| compound | system | functional | remark | result |
|---|---|---|---|---|
| the reaction BHOC(CH3)(CHC(CH3)(O))* → acac* + BH* on Ir(100) | acac: acetylacetonate | harmonic transition-state theory on optB88-vdW//rev-vdW-DF2 | the same calculation in rev-vdW-DF2 missed its lab check on barriers | log10(k_f/s⁻¹) at 200 °C 5.1; log10(k_f/s⁻¹) at 300 °C 6.5; log10(k_f/s⁻¹) at 400 °C 7.4; lg(k_rev/s⁻¹) at 300 °C, site-normalised, unit coverages 3.6 |
| A-lanthana | Hf(La)-Si(La), charge +2, at a 4-fold site of O, C1 but nearly Cs symmetry, local vibrational mode: the 2nd highest of 4 found about its light atoms | HSE06 at r2SCAN's lattice | its lab check passed, but had no case like this | harmonic vibrational frequency 845 cm⁻¹ |
| C diffusion along the Σ7 (321)[-111] symmetric tilt grain boundary in bcc Mo | - | r²SCAN | this method missed its lab check | energy difference between substitutional C and the most stable state of C there 1.40 eV; relative energy of interstitial C, referenced to the most stable C state there 0.00 eV |
| clean GaSb(110) with adsorbed PH3 | undissociated, 0.63 molecules/nm² | r2SCAN+rVV10 | - | adsorbate net charge from Bader analysis 0.11 e; vacuum level shift ΔE_vac due to adsorption -0.41 eV |
| [Ce(C4H5O6)(H2O)6]³⁺(aq) ⇌ [Ce(C4H4O6)(H2O)6]²⁺(aq) + H⁺(aq) | ligand, in any protonation state: L-tartrate | ωB97M-V/SMD//B3LYP-D4 with 12 explicit outer waters | this method missed its lab check; the method's mean absolute error on like measurements is 1.6 log units | acid ionization constant (pK_a) at 25 °C -2.3; Δ_rG° at 25 °C -13.1 kJ/mol |
| aqueous-phase scission of the germanium–silicon bond in GeH2(SiH3)-SiH3 (a molecular model for SiGe) by the F⁻ ion | extra explicit waters: 4, etchant: 1 M, mechanism: direct (no adduct), path: alternative to the lowest found | r2SCAN-D4/SMD//B3LYP-D4 | this method missed its lab check; rough, as a constrained structure stands in for a saddle; ωB97M-V's barriers for Ge and SiGe are far above those from measured etch rates | largest free energy barrier at 25 °C measured from the reactants or any preceding minimum 169.6 kJ/mol |
| β-Si3N4(10-10) with 4.5 NH2 and 4.5 NH per nm² | etch step (*N)SiF3 + HCl(g) → *NH + SiClF3(g) (HCl breaking the last Si-N back bond; once the site has reacted with 2 HF; the site also has a dative bond to *NH2), 1.32 nm² cell | r2SCAN+rVV10 | a lower adsorbed state, with the proton already passed, may exist | vibrational zero-point correction to ΔE_ads of the unreacted molecule 0.05 eV |
| gas-phase silylation reaction SiF4 + SiH2Cl2 → SiHCl2SiF3 + HF | - | r2SCAN-D4//ωB97X-D3(BJ) | not checked against measurements | Δ_rH(298 K) 168.3 kJ/mol |